Si<sub>2</sub>H<sub>6</sub>* + Br* → SiH<sub>3</sub>SiH<sub>2</sub>* + HBr* on Mo(111) was studied in rev-vdW-DF2 (remark: not checked against measurements), where its reaction energy with each species adsorbed separately equals 0.92 eV.